Calculated properties

r2SCAN+rVV10 run on I4/mcm CuAl2(110)/P21/c Co2Al9(101) finished: work of separation = 2.68 J/m², shortest distance across = 2.30 Å, contact potential = 0.279 eV
r2SCAN+rVV10 run on P63/mcm Y5Si3(10-10)/Fm-3m Cu(111), lattice match 3 finished: work of separation = 2.92 J/m², shortest distance across = 2.28 Å, contact potential = -0.619 eV